Calculated properties

Ga2Al2NSb3 in C2 | DFT (r2SCAN) | atomic volume: 23.1 Å^3/atom